Q: What does HSE06 give for LiBi$_{2}$SbO$_{6}$ in R3?
A: The low-frequency dielectric constant is 24.8.

Q: What does r2SCAN give for ScNi$_{2}$Al$_{5}$ in I4/mmm?
A: The lowest intraband plasma frequency over all polarization directions is 4.07 eV, the largest plasma energy ħω_p along any direction is 5.75 eV, the Fermi velocity (RMS average) is 6.50 10⁵ m/s, the ρ$_{0λ}$ is 12.0 10⁻¹⁶ Ω m², the minimum ρλ over the transport axes is 10.1 10⁻¹⁶ Ω m² and the resistivity–mean free path product along the least favorable axis is 19.7 10⁻¹⁶ Ω m².